Computed values

HgIn4As4Se(11-20) surface [R3m], film thickness 8.6 Å / r²SCAN / ionization energy: 5.30 eV
indium aluminum arsenide InAl2As3 [Cm] / r²SCAN / mean electron effective mass: 0.10 m_e
BaZn3Al4 intermetallic [P4/mmm], Pb on the Al site (Pb_Al), on 1 of 16 sublattice sites / optB88-vdW / density of states within about 0.4 eV of the Fermi level: 0.339 states/eV per atom
Ag4Au4Sn [Imm2] / PBEsol / bulk modulus: 131 GPa
orthorhombic bismuth manganese trioxide(001) surface, film thickness 5.4 Å / r2SCAN+rVV10 / ionization energy: 4.25 eV
palladium tin phosphide Pd5SnP [P4/mmm], In on the Sn site (In_Sn), on 1 of 4 sublattice sites / OFR2 (remark: doubtful: it includes the strain energy of another functional's geometry) / substitution energy: -0.35 eV
V5Rh4Pd intermetallic [P4/mmm], Ti on the vanadium site (Ti_V) (site 1 of 3), 10% Ti doping / LDA / density of states within about 0.4 eV of the Fermi level: 1.128 states/eV per atom
inverse Heusler Mn2CoGa [F-43m], (110) surface, 6.0 Å film / HSE06 / density of states within about 0.2 eV of the Fermi level: 0.274 states/eV per atom / spin polarisation near the Fermi level: 22.67 % / largest spin moment on one atom: 3.978 μB
magnesium lead sulfide MgPb6S7 [P-1], neutral vacant Pb site (Va_Pb) (site 2 of 3), calculated in a cell of 28 atoms / PBEsol / calculated widest gap near the Fermi level: 0.822 eV / calculated gap between filled and empty levels: 0.000 eV
Ta6W5Mo intermetallic [Immm], (010) surface plane, film thickness 13.6 Å / PBEsol / work function: 4.84 eV
Li6S2Se [I4/mmm], (101) surface, 4.0 Å film / r²SCAN / electron affinity: 1.41 eV
Cu2SnSSe2(110) surface [Cmc2_1], film thickness 5.9 Å / r2SCAN+D3(BJ)-ATM / calculated smallest direct gap: 0.871 eV